Simulation summary

- RhSi (Pnma), O migration by the interstitial mechanism, in the fastest direction, along [010]: PBEsol + harmonic transition-state theory on rescaled r2SCAN geometries and vibrations (remark: not checked against measurements; rough, as the barrier is comparable to kT) log10 of the diffusion coefficient in m²/s at 100 °C -9.2, log10 of the diffusion coefficient in m²/s at 400 °C -8.0, log10 of the diffusion coefficient in m²/s at 800 °C -7.4, activation energy for diffusion from the Arrhenius slope at 400 °C 0.21 eV, common logarithm of the diffusion frequency factor D₀ in m²/s at 400 °C -6.4
- beta-gallium oxide, N_O, charge +2, spin 1/2, on the O site with 3 Ga at a mean 1.91 Å, about C1 symmetry, nucleus: Ga with 4 O at 1.79 to 1.96 Å, 2.8 Å from the atom with the most spin: HSE06 hybrid DFT ⁶⁹Ga quadrupole coupling constant 46.0 MHz, EFG asymmetry parameter η 0.18, spin-up minus spin-down electron count in the atom's Voronoi cell 0.000 electrons, integrated s spin density inside the atomic PAW sphere -0.001 electrons, net p-electron spin within the atom's projector augmented-wave sphere -0.002 electrons, integrated d spin density inside the atomic PAW sphere 0.001 electrons